compound & space group & case & functional & calculated minimum direct band gap [eV] & strain energy E$_{s}$ [meV per atom] & half-trace of the in-plane stress tensor (compression negative) [GPa] \\
\hline
Mg1 Se3 Te2 Zn4 & R3m, No. 160 & +1% (0001) biaxial strain & HSE06 & 1.568 & 1.638 & 0.987 \\